| crystal | system | theory | remark | result |
|---|---|---|---|---|
| Sb5 cluster adsorbed on clean RuO2(110) | lowest form found, unreacted with the surface | PBEsol | the same calculation in r2SCAN+rVV10 missed its lab check; the slab's magnetism may be an artefact | E_b = [n E_adatom/slab − E_cluster/slab − (n − 1) E_slab]/n 0.42 eV; ΔE for detaching one adatom to infinite separation on the surface 0.39 eV; energy released per atom on forming the adsorbed cluster from free gas-phase atoms (positive if exothermic) 3.55 eV; dissociation energy into adsorbed 3-atom and 2-atom clusters 0.18 eV |
| cluster of 6 palladium atoms on hydroxylated monoclinic HfO2(-111) with 2.3 terminal OH per nm² and 2.3 bridging OH per nm² | lowest form found, unreacted with the surface | rev-vdW-DF2 | the same calculation in r2SCAN+rVV10 missed its lab check | E_b = [n E_adatom/slab − E_cluster/slab − (n − 1) E_slab]/n 0.28 eV; ΔE for detaching one adatom to infinite separation on the surface 0.88 eV; excess energy per atom relative to the bulk metal 1.37 eV; energy released per atom on forming the adsorbed cluster from free gas-phase atoms (positive if exothermic) 2.65 eV; dissociation energy into adsorbed 4-atom and 2-atom clusters 1.61 eV; dissociation energy into adsorbed 3-atom and 3-atom clusters 2.68 eV |
| 5-atom Pd cluster on θ-TaN(0001) with a full layer of NH in the sites of the next N | lowest form found, unreacted with the surface | PBEsol | the same calculation in r2SCAN+rVV10 missed its lab check; an idealized termination | E_b = [n E_adatom/slab − E_cluster/slab − (n − 1) E_slab]/n 1.18 eV; ΔE for detaching one adatom to infinite separation on the surface 1.68 eV; excess energy per atom relative to the bulk metal 1.95 eV; energy released per atom on forming the adsorbed cluster from free gas-phase atoms (positive if exothermic) 2.49 eV |
| adsorbed Mn cluster of size n = 5 on Rh(111) | lowest form found, unreacted with the surface | r2SCAN+rVV10 | this method missed its lab check; the slab's magnetism may be an artefact | E_b = [n E_adatom/slab − E_cluster/slab − (n − 1) E_slab]/n 0.14 eV; ΔE for detaching one adatom to infinite separation on the surface 0.30 eV; energy released per atom on forming the adsorbed cluster from free gas-phase atoms (positive if exothermic) 3.86 eV; dissociation energy into adsorbed 3-atom and 2-atom clusters 0.39 eV |
| Zn4 cluster adsorbed on clean GaN(10-10) | lowest form found, unreacted with the surface | r2SCAN+rVV10 | this method missed its lab check | E_b = [n E_adatom/slab − E_cluster/slab − (n − 1) E_slab]/n 0.15 eV; ΔE for detaching one adatom to infinite separation on the surface 0.46 eV; excess energy per atom relative to the bulk metal 0.34 eV; energy released per atom on forming the adsorbed cluster from free gas-phase atoms (positive if exothermic) 1.35 eV; dissociation energy into adsorbed 2-atom and 2-atom clusters 0.69 eV |
| adsorbed Fe cluster of size n = 4 on Ag(111) | lowest form found, unreacted with the surface | r2SCAN+rVV10 | this method missed its lab check | E_b = [n E_adatom/slab − E_cluster/slab − (n − 1) E_slab]/n 0.76 eV; ΔE for detaching one adatom to infinite separation on the surface 1.12 eV; excess energy per atom relative to the bulk metal 1.70 eV; energy released per atom on forming the adsorbed cluster from free gas-phase atoms (positive if exothermic) 3.19 eV; dissociation energy into adsorbed 2-atom and 2-atom clusters 2.16 eV |
| a 3-atom Al cluster on Si(111), with one H on each top Si atom | lowest form found, unreacted with the surface | rev-vdW-DF2 | the same calculation in r2SCAN+rVV10 missed its lab check; the intact adatom is only metastable; rests on an intact structure that is metastable against reacting with the surface; the flat form may be barely stable, or a saddle; the flat form isn't level | E_b = [n E_adatom/slab − E_cluster/slab − (n − 1) E_slab]/n 0.60 eV; ΔE for detaching one adatom to infinite separation on the surface 0.98 eV |
| cluster of 5 Zn atoms on Ru(0001) precovered with 0.25 ML of O at hcp sites in a (2×2) pattern | lowest form found, unreacted with the surface | PBEsol | the same calculation in r2SCAN+rVV10 missed its lab check; a larger cell may hold a lower, longer shape; rests on an intact structure that is metastable against reacting with the surface | E_b = [n E_adatom/slab − E_cluster/slab − (n − 1) E_slab]/n 0.21 eV; ΔE for detaching one adatom to infinite separation on the surface 0.34 eV; excess energy per atom relative to the bulk metal -0.06 eV; energy released per atom on forming the adsorbed cluster from free gas-phase atoms (positive if exothermic) 1.64 eV; dissociation energy into adsorbed 3-atom and 2-atom clusters 0.38 eV |
| Pt3 cluster adsorbed on clean NiAl(110) | lowest form found, unreacted with the surface | RPBE | the same calculation in r2SCAN+rVV10 missed its lab check | E_b = [n E_adatom/slab − E_cluster/slab − (n − 1) E_slab]/n 0.10 eV; ΔE for detaching one adatom to infinite separation on the surface 0.14 eV; excess energy per atom relative to the bulk metal 0.00 eV; energy released per atom on forming the adsorbed cluster from free gas-phase atoms (positive if exothermic) 4.83 eV |
| tin cluster (n = 2) on a monolayer MoSe2 support | lowest form found, unreacted with the surface | PBEsol | the same calculation in r2SCAN+rVV10 missed its lab check | E_b = [n E_adatom/slab − E_cluster/slab − (n − 1) E_slab]/n 0.95 eV; ΔE for detaching one adatom to infinite separation on the surface 1.90 eV |
| Mn4 cluster adsorbed on clean RuAl(110) | lowest form found, unreacted with the surface | r2SCAN+rVV10 | this method missed its lab check; a larger cell may hold a lower, longer shape; the program warned about an electronic state; the slab's magnetism may be an artefact | E_b = [n E_adatom/slab − E_cluster/slab − (n − 1) E_slab]/n 0.08 eV; ΔE for detaching one adatom to infinite separation on the surface -0.11 eV; energy released per atom on forming the adsorbed cluster from free gas-phase atoms (positive if exothermic) 3.57 eV; dissociation energy into adsorbed 2-atom and 2-atom clusters -0.16 eV |
| Ta3 cluster adsorbed on clean ZrN(100) | lowest form found, unreacted with the surface | r2SCAN+rVV10 | this method missed its lab check | E_b = [n E_adatom/slab − E_cluster/slab − (n − 1) E_slab]/n 1.23 eV; ΔE for detaching one adatom to infinite separation on the surface 1.67 eV; excess energy per atom relative to the bulk metal 2.26 eV; energy released per atom on forming the adsorbed cluster from free gas-phase atoms (positive if exothermic) 6.05 eV |